Calculated properties

r2SCAN gives Sc5Pb3(11-22) surface (P63/mcm, hexagonal) a WF of 3.76 eV.

r2SCAN predicts that chalcopyrite-type zinc silicon phosphide has a lattice thermal conductivity κ_a at 300 K from r2SCAN BTE calculations of 27.62 W/m·K, a lattice contribution to the thermal conductivity along b at 300 K (Boltzmann transport, r2SCAN meta-GGA) of 27.62 W/m·K, a lattice contribution to the c-axis thermal conductivity at 300 K from Boltzmann transport theory at the r2SCAN level of 27.85 W/m·K, a κ-weighted median phonon MFP (r2SCAN, BTE, 300 K) of 515.4 nm, an isotropic average of the lattice thermal conductivity tensor at 300 K without isotopic disorder (phonon Boltzmann equation, r2SCAN meta-GGA) of 28.67 W/m·K and a four-phonon (4ph) share of scattering among the phonons responsible for heat transport at 300 K from the Peierls–Boltzmann equation in r2SCAN of 5.9 %.